Relaxed structures from a DFT study of Al(C2H5)3 adsorbed on Al-terminated Al3Ta(110) precovered with 8.6 CH3O per nm²

They can include metastable forms and reference structures, such as a clean host or a free molecule. Learned potentials proposed many of the starting structures, and made any amorphous part.

A slab (Al67C18H51O12Ta18), relaxed in rev-vdW-DF2 with the first 48 atoms held:
166
Lattice="10.8783 0 0 -2.7196 12.8247 0 0 0 27.5" pbc="T T F"
Al 1.36 2.138 6
Al 4.079 2.138 6
Al 6.799 2.138 6
Al 9.518 2.138 6
Al -1.36 6.412 6
Al 1.36 6.412 6
Al 4.079 6.412 6
Al 6.799 6.412 6
Al -1.36 10.687 6
Al 1.36 10.687 6
Al 4.079 10.687 6
Al 6.799 10.687 6
Al 0 0 7.36
Ta 2.72 0 7.36
Al 5.439 0 7.36
Ta 8.159 0 7.36
Ta 0 4.275 7.36
Al 2.72 4.275 7.36
Ta 5.439 4.275 7.36
Al 8.159 4.275 7.36
Al 0 8.55 7.36
Ta 2.72 8.55 7.36
Al 5.439 8.55 7.36
Ta 8.159 8.55 7.36
Al 1.36 2.138 8.72
Al 4.079 2.138 8.72
Al 6.799 2.138 8.72
Al 9.518 2.138 8.72
Al -1.36 6.412 8.72
Al 1.36 6.412 8.72
Al 4.079 6.412 8.72
Al 6.799 6.412 8.72
Al -1.36 10.687 8.72
Al 1.36 10.687 8.72
Al 4.079 10.687 8.72
Al 6.799 10.687 8.72
Ta 0 0 10.079
Al 2.72 0 10.079
Ta 5.439 0 10.079
Al 8.159 0 10.079
Al 0 4.275 10.079
Ta 2.72 4.275 10.079
Al 5.439 4.275 10.079
Ta 8.159 4.275 10.079
Ta 0 8.55 10.079
Al 2.72 8.55 10.079
Ta 5.439 8.55 10.079
Al 8.159 8.55 10.079
Al 1.358 6.419 11.448
Al 4.08 6.416 11.448
Al 6.799 6.415 11.449
Al 4.078 10.694 11.445
Al 6.799 10.695 11.446
Al 1.355 2.134 11.467
Al 4.084 2.134 11.467
Al 6.795 2.137 11.466
Al 9.521 2.136 11.465
Al -1.36 6.419 11.451
Al -1.36 10.695 11.457
Al 1.36 10.695 11.458
Ta 2.72 0.009 12.723
Ta 8.157 0.009 12.715
Ta -0.001 4.292 12.7
Ta 5.439 4.285 12.703
Ta 2.718 8.545 12.681
Ta 8.158 8.547 12.681
Al 5.44 0.004 12.939
Al 10.876 0.001 12.936
Al 2.72 4.295 12.892
Al 8.157 4.288 12.901
Al -0.001 8.595 12.913
Al 5.437 8.575 12.895
Al 1.353 2.235 14.233
Al 4.091 2.229 14.243
Al 6.791 2.205 14.245
Al 9.527 2.213 14.235
Al -1.353 6.432 14.201
Al 1.344 6.427 14.199
Al 4.069 6.448 14.194
Al 6.804 6.452 14.198
Al -1.356 10.708 14.235
Al 1.348 10.714 14.236
Al 4.079 10.669 14.188
Al 6.795 10.671 14.188
O 0.006 1.95 15.508
O 5.437 1.952 15.528
O 2.718 2.333 15.536
O 8.164 2.289 15.544
O 2.712 6.264 15.476
O 8.159 6.276 15.481
O -0.003 6.582 15.502
O 5.433 6.572 15.47
O 5.437 10.439 15.54
O -0.003 10.454 15.569
O 2.732 10.711 15.551
O 8.139 10.72 15.551
H 2.401 8.68 15.966
H 8.507 8.705 16.019
H 5.424 12.423 16.157
H 6.249 0.212 16.332
H 10.065 0.204 16.288
H 0.952 0.268 16.262
H 4.484 0.296 16.332
C 0.047 0.862 16.441
H -0.003 8.456 16.415
C 5.399 0.882 16.483
H 3.576 4.677 16.491
H 7.302 4.673 16.478
C 2.757 9.595 16.465
C 8.115 9.622 16.486
H 1.783 4.756 16.555
H 9.094 4.777 16.566
C 2.709 5.348 16.573
C 8.158 5.355 16.575
C 5.43 11.405 16.587
C -0.002 7.393 16.687
C 5.426 7.012 16.827
H 3.79 9.421 16.793
H 7.077 9.427 16.787
C 0.001 11.024 16.88
C 2.707 2.285 16.961
C 8.184 2.289 16.968
H 4.508 7.577 17.034
H 6.297 7.65 17.023
H 0.902 11.631 17.036
H -0.885 11.655 17.034
H 4.534 11.28 17.215
H 6.345 11.299 17.199
H 2.699 1.242 17.315
H 1.811 2.792 17.348
H 9.077 2.815 17.336
H -0.895 7.163 17.287
H 0.894 7.165 17.283
H 2.134 9.816 17.342
H 8.206 1.258 17.355
H 3.603 2.782 17.362
H 7.283 2.785 17.362
H 8.706 9.88 17.376
H 0.05 1.254 17.468
H 5.416 1.292 17.505
H 2.77 5.906 17.522
H 8.077 5.909 17.525
H 5.465 6.139 17.501
H -0.012 10.222 17.639
H 2.829 11.622 18.683
H 8.157 11.865 18.738
H 4.997 9.014 18.906
H 7.522 8.535 19.114
H 7.269 0.561 19.34
H 9.968 1.28 19.646
C 2.967 11.937 19.729
C 5.576 9.287 19.809
Al 5.901 11.239 19.757
C 7.746 11.965 19.761
H 6.549 7.308 19.947
C 6.81 8.38 19.941
H 2.179 12.678 19.947
C 4.381 12.492 19.968
C 10.604 0.598 20.233
H 0.76 0.972 20.155
H 2.764 11.053 20.354
H 8.387 11.305 20.375
H 4.876 9.092 20.644
H 7.363 8.582 20.872
H 7.176 0.052 21.005
H 10.299 0.713 21.285

A slab (Al67C18H51O12Ta18), relaxed in rev-vdW-DF2 with the first 48 atoms held:
166
Lattice="10.8783 0 0 -2.7196 12.8247 0 0 0 27.5" pbc="T T F"
Al 1.36 2.138 6
Al 4.079 2.138 6
Al 6.799 2.138 6
Al 9.518 2.138 6
Al -1.36 6.412 6
Al 1.36 6.412 6
Al 4.079 6.412 6
Al 6.799 6.412 6
Al -1.36 10.687 6
Al 1.36 10.687 6
Al 4.079 10.687 6
Al 6.799 10.687 6
Al 0 0 7.36
Ta 2.72 0 7.36
Al 5.439 0 7.36
Ta 8.159 0 7.36
Ta 0 4.275 7.36
Al 2.72 4.275 7.36
Ta 5.439 4.275 7.36
Al 8.159 4.275 7.36
Al 0 8.55 7.36
Ta 2.72 8.55 7.36
Al 5.439 8.55 7.36
Ta 8.159 8.55 7.36
Al 1.36 2.138 8.72
Al 4.079 2.138 8.72
Al 6.799 2.138 8.72
Al 9.518 2.138 8.72
Al -1.36 6.412 8.72
Al 1.36 6.412 8.72
Al 4.079 6.412 8.72
Al 6.799 6.412 8.72
Al -1.36 10.687 8.72
Al 1.36 10.687 8.72
Al 4.079 10.687 8.72
Al 6.799 10.687 8.72
Ta 0 0 10.079
Al 2.72 0 10.079
Ta 5.439 0 10.079
Al 8.159 0 10.079
Al 0 4.275 10.079
Ta 2.72 4.275 10.079
Al 5.439 4.275 10.079
Ta 8.159 4.275 10.079
Ta 0 8.55 10.079
Al 2.72 8.55 10.079
Ta 5.439 8.55 10.079
Al 8.159 8.55 10.079
Al -1.359 6.414 11.447
Al 1.361 6.414 11.447
Al 4.079 6.414 11.45
Al 6.799 6.414 11.449
Al -1.36 10.695 11.448
Al 1.359 10.695 11.45
Al 6.8 10.696 11.45
Al 1.356 2.134 11.469
Al 4.085 2.133 11.467
Al 6.794 2.134 11.469
Al 9.523 2.134 11.469
Al 4.08 10.696 11.451
Ta 2.719 0.009 12.712
Ta 8.159 0.012 12.715
Ta 0.001 4.286 12.707
Ta 5.439 4.285 12.706
Ta 2.719 8.549 12.677
Ta 8.16 8.544 12.678
Al 0 0.006 12.94
Al 2.722 4.274 12.906
Al 8.158 4.278 12.902
Al -0.001 8.577 12.899
Al 5.44 8.584 12.896
Al 2.72 12.822 12.943
Al 4.09 2.201 14.248
Al 6.794 2.208 14.249
Al -1.35 6.422 14.189
Al 1.354 6.433 14.186
Al 4.088 6.449 14.187
Al 6.794 6.437 14.195
Al -1.361 10.68 14.197
Al 1.362 10.671 14.206
Al 4.073 10.669 14.211
Al 6.792 10.683 14.201
Al 1.354 2.199 14.252
Al 9.529 2.213 14.255
O 0.002 1.964 15.536
O 5.443 1.957 15.528
O 2.723 6.271 15.458
O 8.163 6.28 15.468
O 0.002 6.577 15.499
O 5.44 6.598 15.483
O -0.005 10.483 15.542
O 5.436 10.479 15.545
O 8.154 10.718 15.536
O 2.725 2.217 15.559
O 8.159 2.271 15.559
O 2.715 10.71 15.56
H 8.155 8.655 15.932
H 2.711 8.649 15.964
H 0.001 12.474 16.122
H 5.444 12.463 16.149
H 0.882 0.297 16.412
H 4.574 0.266 16.373
H 6.335 0.283 16.38
H 9.999 0.285 16.391
H 1.869 4.618 16.362
H 3.665 4.692 16.413
H -0.004 8.486 16.364
H 5.413 8.46 16.438
C -0.004 0.923 16.528
C 5.448 0.906 16.509
H 7.253 4.748 16.526
H 9.053 4.727 16.51
C 2.737 5.279 16.487
C 2.71 9.616 16.498
C 8.155 9.618 16.47
C 8.161 5.367 16.566
C -0.006 7.424 16.649
C -0.007 11.47 16.58
C 5.439 11.454 16.595
C 5.433 7.389 16.683
C 2.729 2.296 16.985
C 8.155 2.33 16.986
H -1.829 9.674 17.103
H 1.814 9.673 17.131
H 3.599 9.668 17.14
H 7.264 9.669 17.108
H 0.906 7.215 17.241
H 4.543 11.341 17.222
H 6.333 11.335 17.224
H -0.908 11.366 17.202
H 0.882 11.357 17.217
H 1.827 2.81 17.34
H 3.619 2.841 17.333
H 7.256 2.853 17.341
H 9.049 2.856 17.348
H 4.546 7.13 17.28
H -0.906 7.212 17.25
H 6.334 7.164 17.271
H 2.749 1.286 17.426
H 8.155 1.315 17.414
H 5.44 1.343 17.52
H -0.018 1.372 17.534
H 2.691 5.763 17.476
H 8.176 5.926 17.517
H 0.182 4.58 18.051
H 2.747 7.56 18.712
H 8.262 8.086 18.98
H -0.547 9.637 19.001
C 0.285 4.431 19.139
H -0.159 3.447 19.374
H 1.364 4.356 19.351
H 9.426 5.623 19.687
Al 0.406 7.386 19.741
C 2.367 7.698 19.741
H 2.334 9.895 19.675
C -0.791 8.959 19.841
C -0.374 5.575 19.925
C 8.579 8.66 19.866
H 7.964 9.576 19.889
H 3.896 9.228 20.185
H 2.866 6.902 20.326
C 2.805 9.082 20.252
H 8.302 8.059 20.746
H -0.509 9.539 20.741
H -0.34 5.339 21.009
H 2.523 9.237 21.305

A slab (Al67C18H51O12Ta18), relaxed in rev-vdW-DF2 with the first 48 atoms held:
166
Lattice="10.8783 0 0 -2.7196 12.8247 0 0 0 27.5" pbc="T T F"
Al 1.36 2.138 6
Al 4.079 2.138 6
Al 6.799 2.138 6
Al 9.518 2.138 6
Al -1.36 6.412 6
Al 1.36 6.412 6
Al 4.079 6.412 6
Al 6.799 6.412 6
Al -1.36 10.687 6
Al 1.36 10.687 6
Al 4.079 10.687 6
Al 6.799 10.687 6
Al 0 0 7.36
Ta 2.72 0 7.36
Al 5.439 0 7.36
Ta 8.159 0 7.36
Ta 0 4.275 7.36
Al 2.72 4.275 7.36
Ta 5.439 4.275 7.36
Al 8.159 4.275 7.36
Al 0 8.55 7.36
Ta 2.72 8.55 7.36
Al 5.439 8.55 7.36
Ta 8.159 8.55 7.36
Al 1.36 2.138 8.72
Al 4.079 2.138 8.72
Al 6.799 2.138 8.72
Al 9.518 2.138 8.72
Al -1.36 6.412 8.72
Al 1.36 6.412 8.72
Al 4.079 6.412 8.72
Al 6.799 6.412 8.72
Al -1.36 10.687 8.72
Al 1.36 10.687 8.72
Al 4.079 10.687 8.72
Al 6.799 10.687 8.72
Ta 0 0 10.079
Al 2.72 0 10.079
Ta 5.439 0 10.079
Al 8.159 0 10.079
Al 0 4.275 10.079
Ta 2.72 4.275 10.079
Al 5.439 4.275 10.079
Ta 8.159 4.275 10.079
Ta 0 8.55 10.079
Al 2.72 8.55 10.079
Ta 5.439 8.55 10.079
Al 8.159 8.55 10.079
Al -1.377 10.691 11.342
Al 4.058 6.433 11.447
Al 6.797 6.434 11.38
Al 1.357 10.668 11.424
Al 4.088 10.67 11.419
Al 6.793 10.682 11.39
Al 1.342 2.118 11.465
Al 9.506 2.118 11.477
Al 4.078 2.159 11.483
Al 1.332 6.378 11.534
Al 6.794 2.159 11.637
Al 9.506 6.404 11.61
Ta 5.387 4.377 12.654
Ta 2.68 8.537 12.745
Ta 8.111 8.603 12.743
Ta 5.456 12.77 12.736
Ta -0.03 4.207 12.752
Al 5.392 8.543 12.837
Al -0.044 8.585 12.834
Al 2.724 4.322 12.906
Al 2.762 12.702 12.898
Ta 0.039 12.771 12.865
Al 8.158 12.795 12.9
Al 8.135 4.293 12.979
Al -1.381 10.671 13.93
Al 6.598 6.347 14.024
Al 6.79 10.698 14.046
Al 1.453 10.591 14.137
Al 4.201 1.978 14.181
Al 1.506 2.095 14.215
Al 4.169 10.629 14.164
Al 9.511 2.088 14.251
Al 3.902 6.524 14.31
O 0.282 5.436 14.72
Al 1.293 7.168 14.725
O 8.039 7.33 14.781
Al 9.465 6.157 15.034
Al 7.154 0.822 15.15
O 5.69 2.029 15.278
O 0.143 1.794 15.42
O 2.925 2.423 15.511
H 5.16 4.017 15.514
O 5.416 6.579 15.486
O 5.61 10.322 15.488
H 6.9 3.7 15.633
O 8.403 2.063 15.748
H 1.614 4.258 15.67
H 6.637 8.452 15.796
C 5.91 3.307 15.894
C 0.645 4.679 15.899
O 2.646 6.635 15.866
O -0.238 7.478 15.896
C 7.662 8.113 15.949
H 0.917 9.261 15.932
Al 0.153 12.084 15.909
H 8.334 8.966 16.005
H -0.09 3.89 16.059
H 8.451 11.296 16.116
H 3.328 9.254 16.241
C 1.374 10.211 16.242
H -1.266 9.976 16.253
H 3.299 4.244 16.46
O 8.786 5.361 16.461
C -1.474 11.006 16.597
O 4.193 12.729 16.629
H 1.212 0.588 16.719
C 0.258 1.116 16.663
C 3.081 3.193 16.705
H 10.324 0.384 16.776
H 0.703 5.329 16.782
C 5.661 6.134 16.827
H 7.738 7.488 16.842
C 2.762 9.997 16.824
H 3.319 10.941 16.806
H 6.627 5.621 16.86
C 5.913 10.544 16.866
H 5.816 3.218 16.989
H 6.261 11.574 17.029
C 8.617 2.43 17.109
H 0.736 10.505 17.09
H 4.574 0.683 17.186
H 9.43 3.155 17.169
H 4.88 5.442 17.158
H 6.704 9.853 17.189
H 3.899 2.785 17.305
H 2.162 3.145 17.309
C 2.769 6.753 17.291
C -0.332 7.757 17.301
C 3.617 0.246 17.511
H 0.224 1.834 17.499
H 7.712 2.888 17.523
H 5.685 6.993 17.518
H 3.643 7.361 17.546
H 5.03 10.371 17.49
H -1.332 8.123 17.555
H 0.38 8.54 17.586
H 2.946 1.095 17.679
H 8.862 1.554 17.715
H 1.892 7.249 17.708
H 2.863 5.762 17.765
C 8.778 5.372 17.859
H -0.127 6.86 17.901
H 2.723 9.638 17.871
C 6.881 0.073 18.014
C -1.715 10.927 18.111
H 7.984 4.711 18.25
H 6.442 1.041 18.328
H 9.733 5.01 18.295
H 8.584 6.372 18.289
H 8.316 10.266 18.373
H 7.891 0.006 18.468
H -1.94 11.918 18.539
H 3.558 12.105 18.485
H -0.837 10.54 18.647
H 1.489 11.38 18.846
C 1.064 12.397 18.886
H 0.104 12.319 19.411
H 4.45 0.16 19.541

A slab (Al67C18H51O12Ta18), relaxed in rev-vdW-DF2 with the first 48 atoms held:
166
Lattice="10.8783 0 0 -2.7196 12.8247 0 0 0 27.5" pbc="T T F"
Al 1.36 2.138 6
Al 4.079 2.138 6
Al 6.799 2.138 6
Al 9.518 2.138 6
Al -1.36 6.412 6
Al 1.36 6.412 6
Al 4.079 6.412 6
Al 6.799 6.412 6
Al -1.36 10.687 6
Al 1.36 10.687 6
Al 4.079 10.687 6
Al 6.799 10.687 6
Al 0 0 7.36
Ta 2.72 0 7.36
Al 5.439 0 7.36
Ta 8.159 0 7.36
Ta 0 4.275 7.36
Al 2.72 4.275 7.36
Ta 5.439 4.275 7.36
Al 8.159 4.275 7.36
Al 0 8.55 7.36
Ta 2.72 8.55 7.36
Al 5.439 8.55 7.36
Ta 8.159 8.55 7.36
Al 1.36 2.138 8.72
Al 4.079 2.138 8.72
Al 6.799 2.138 8.72
Al 9.518 2.138 8.72
Al -1.36 6.412 8.72
Al 1.36 6.412 8.72
Al 4.079 6.412 8.72
Al 6.799 6.412 8.72
Al -1.36 10.687 8.72
Al 1.36 10.687 8.72
Al 4.079 10.687 8.72
Al 6.799 10.687 8.72
Ta 0 0 10.079
Al 2.72 0 10.079
Ta 5.439 0 10.079
Al 8.159 0 10.079
Al 0 4.275 10.079
Ta 2.72 4.275 10.079
Al 5.439 4.275 10.079
Ta 8.159 4.275 10.079
Ta 0 8.55 10.079
Al 2.72 8.55 10.079
Ta 5.439 8.55 10.079
Al 8.159 8.55 10.079
Al 1.36 6.415 11.45
Al 4.08 6.414 11.449
Al 6.798 6.414 11.448
Al 4.079 10.695 11.447
Al 6.799 10.695 11.447
Al 1.354 2.133 11.467
Al 4.084 2.133 11.468
Al 6.795 2.133 11.469
Al 9.523 2.133 11.466
Al -1.36 6.415 11.451
Al -1.36 10.696 11.45
Al 1.36 10.696 11.451
Ta 2.719 0.011 12.715
Ta 8.158 0.009 12.716
Ta 0 4.288 12.703
Ta 5.439 4.281 12.704
Ta 2.719 8.547 12.679
Ta 8.158 8.547 12.679
Al 5.439 0 12.945
Al 2.72 4.277 12.902
Al 8.158 4.28 12.901
Al -0.001 8.581 12.899
Al 5.438 8.577 12.897
Al -2.72 12.822 12.941
Al 1.358 2.209 14.243
Al 9.528 2.213 14.24
Al -1.353 6.432 14.198
Al 1.347 6.432 14.196
Al 4.082 6.429 14.188
Al 6.793 6.429 14.191
Al -1.365 10.674 14.21
Al 1.361 10.676 14.21
Al 4.072 10.668 14.199
Al 6.801 10.669 14.197
Al 4.089 2.208 14.256
Al 6.792 2.208 14.251
O 0.002 1.96 15.514
O 5.443 1.961 15.535
O 2.717 6.272 15.463
O 8.156 6.276 15.468
O -0.002 6.599 15.492
O 5.436 6.579 15.477
O -0.003 10.484 15.545
O 5.437 10.473 15.543
O 2.719 2.263 15.561
O 8.166 2.28 15.553
O 2.721 10.715 15.56
O 8.151 10.714 15.559
H 2.714 8.648 15.935
H 8.216 8.652 15.956
H 5.427 12.47 16.11
H 0.013 12.469 16.15
H 0.864 0.252 16.329
H 4.571 0.292 16.422
H 6.333 0.314 16.439
H 9.983 0.302 16.387
H -0.025 8.478 16.412
H 5.412 8.454 16.398
C 0.007 0.908 16.493
C 5.443 0.939 16.544
H 1.816 4.732 16.515
H 3.616 4.731 16.517
H 7.258 4.737 16.525
H 9.058 4.749 16.538
C 2.72 9.605 16.483
C 8.147 9.615 16.491
C 2.716 5.361 16.563
C 8.154 5.373 16.575
C 0.002 11.459 16.595
C 5.433 11.463 16.567
C -0.004 7.412 16.677
C 5.434 7.388 16.662
C 2.708 2.32 16.987
C 8.184 2.326 16.978
H 3.618 9.645 17.114
H 7.215 9.623 17.072
H 1.832 9.654 17.126
H 6.337 7.174 17.25
H -1.88 9.706 17.181
H 0.894 11.335 17.226
H -0.894 11.351 17.221
H 4.538 11.356 17.198
H 6.349 11.373 17.179
H 1.81 2.846 17.34
H 9.085 2.849 17.331
H 4.55 7.142 17.268
H -0.886 7.166 17.284
H 0.902 7.198 17.263
H 2.704 1.305 17.416
H 8.192 1.307 17.398
H 3.602 2.846 17.353
H 7.292 2.846 17.356
H 0.051 1.344 17.501
H 5.429 1.402 17.543
H 2.715 5.923 17.513
H 8.142 5.941 17.52
H 2.847 11.607 18.652
H 8.156 11.882 18.735
H 5.068 8.999 18.87
H 7.591 8.559 19.173
H 7.266 0.553 19.36
H 9.95 1.288 19.661
C 2.97 11.911 19.704
C 5.608 9.28 19.794
Al 5.91 11.236 19.76
C 7.749 11.977 19.761
H 2.174 12.643 19.921
H 6.601 7.314 19.957
C 6.849 8.389 19.969
C 4.377 12.471 19.97
C 10.599 0.609 20.238
H 0.751 0.992 20.151
H 2.764 11.017 20.315
H 8.397 11.319 20.37
H 4.879 9.072 20.601
H 7.36 8.591 20.923
H 7.154 0.015 21.015
H 10.304 0.717 21.294

A slab (Al67C18H51O12Ta18), relaxed in rev-vdW-DF2 with the first 48 atoms held:
166
Lattice="10.8783 0 0 -2.7196 12.8247 0 0 0 27.5" pbc="T T F"
Al 1.36 2.138 6
Al 4.079 2.138 6
Al 6.799 2.138 6
Al 9.518 2.138 6
Al -1.36 6.412 6
Al 1.36 6.412 6
Al 4.079 6.412 6
Al 6.799 6.412 6
Al -1.36 10.687 6
Al 1.36 10.687 6
Al 4.079 10.687 6
Al 6.799 10.687 6
Al 0 0 7.36
Ta 2.72 0 7.36
Al 5.439 0 7.36
Ta 8.159 0 7.36
Ta 0 4.275 7.36
Al 2.72 4.275 7.36
Ta 5.439 4.275 7.36
Al 8.159 4.275 7.36
Al 0 8.55 7.36
Ta 2.72 8.55 7.36
Al 5.439 8.55 7.36
Ta 8.159 8.55 7.36
Al 1.36 2.138 8.72
Al 4.079 2.138 8.72
Al 6.799 2.138 8.72
Al 9.518 2.138 8.72
Al -1.36 6.412 8.72
Al 1.36 6.412 8.72
Al 4.079 6.412 8.72
Al 6.799 6.412 8.72
Al -1.36 10.687 8.72
Al 1.36 10.687 8.72
Al 4.079 10.687 8.72
Al 6.799 10.687 8.72
Ta 0 0 10.079
Al 2.72 0 10.079
Ta 5.439 0 10.079
Al 8.159 0 10.079
Al 0 4.275 10.079
Ta 2.72 4.275 10.079
Al 5.439 4.275 10.079
Ta 8.159 4.275 10.079
Ta 0 8.55 10.079
Al 2.72 8.55 10.079
Ta 5.439 8.55 10.079
Al 8.159 8.55 10.079
Al 1.362 10.713 11.344
Al 4.116 2.123 11.44
Al 6.814 2.121 11.447
Al 9.483 6.382 11.434
Al 6.802 10.707 11.391
Al 1.379 2.166 11.466
Al 9.514 2.157 11.46
Al 1.368 6.411 11.479
Al 4.083 6.403 11.548
Al 6.782 6.374 11.511
Al 4.081 10.727 11.492
Al -1.354 10.66 11.629
Ta 8.185 0.027 12.748
Ta 2.733 0.061 12.748
Ta 5.446 4.197 12.695
Ta -0.008 4.309 12.739
Ta 8.079 8.493 12.7
Ta 2.723 8.598 12.795
Al 5.447 8.702 12.794
Al 0.01 0.068 12.86
Al 2.721 4.315 12.899
Al 8.131 4.304 12.884
Al 0.046 8.429 12.869
Al 2.737 12.747 12.91
Al 1.143 10.723 13.905
Al 7.176 10.703 13.982
Al 6.739 2.118 14.239
Al 4.037 2.17 14.185
Al 1.344 2.197 14.304
Al 9.452 2.163 14.263
O -1.18 7.905 14.278
Al 1.523 6.31 14.429
Al 6.8 6.788 14.421
Al -1.197 5.946 14.55
Al 3.832 10.454 14.499
O 5.319 5.598 14.577
Al 4.094 7.213 14.683
O 5.529 11.381 14.745
Al -1.218 12.013 15.053
H -1.316 9.702 15.322
O 5.33 1.702 15.461
C -1.089 8.645 15.516
O -0.067 1.94 15.572
O 2.732 2.467 15.554
O 8.037 2.455 15.579
O 8.098 6.126 15.603
H 4.489 4.132 15.73
O 5.637 7.612 15.746
C 5.309 4.837 15.81
O 0.155 6.151 15.822
H 6.259 4.296 15.898
O 2.916 6.461 15.876
H -0.081 8.544 15.931
H 2.681 12.49 15.904
H 6.615 12.705 15.933
C 5.694 12.107 15.995
H 4.826 12.758 16.126
H 9.035 8.271 16.217
H 6.93 9.18 16.167
O 3.334 10.343 16.181
C 5.064 0.609 16.352
H 9.895 3.599 16.443
H 3.981 0.531 16.534
H 0.765 3.614 16.507
C -0.104 2.96 16.588
C 6.042 8.678 16.595
H 5.148 5.496 16.675
H 5.235 9.411 16.7
H 5.776 11.405 16.828
C 2.935 3 16.873
H 2.753 4.088 16.887
C 7.848 2.374 16.994
C 7.945 6.096 17.038
C 2.901 7.164 17.143
H 6.774 2.367 17.218
H 3.973 2.813 17.183
C 0.206 6.005 17.248
H 2.06 7.869 17.194
H 5.578 0.767 17.312
H 6.897 6.271 17.297
H 3.829 7.736 17.264
H 8.316 1.468 17.412
H 8.236 5.112 17.423
H 0.678 9.812 17.448
H 8.291 3.238 17.508
H 1.142 5.519 17.54
H 8.561 6.871 17.517
C 3.244 10.664 17.544
H -0.137 2.485 17.58
H 2.278 2.494 17.585
H -0.613 5.366 17.591
H 6.307 8.293 17.595
H 0.129 6.983 17.752
H 7.111 10.461 17.798
H 2.312 11.212 17.758
H 4.089 11.277 17.907
Al -1.355 11.461 17.92
H 2.841 6.443 17.971
H -0.709 8.971 18.138
H 3.219 9.745 18.156
C -0.101 9.892 18.226
H 1.318 1.139 18.47
C 7.685 10.957 18.591
H 2.977 0.589 18.707
H 7.119 11.88 18.828
C 1.923 0.314 18.888
H 8.234 9.089 19.608
C 0.56 9.902 19.615
H 1.236 9.041 19.778
C 7.699 10.031 19.82
H 1.159 10.813 19.778
H 6.685 9.755 20.163
C 1.658 0.256 20.404
H -0.191 9.872 20.42
H 0.6 0.036 20.619
H 8.21 10.491 20.68
H 1.897 1.207 20.915
H -0.466 12.297 20.897
